Computed values

tetragonal RuCeAsO(100) surface (P4/nmm), thickness t = 4.1 Å | MS-B86bl (remark: doubtful) | WF: 4.00 eV
tetragonal Al2Ir3Mo(101) surface (P4/mmm), thickness t = 13.8 Å | GGA-PBEsol | WF: 4.36 eV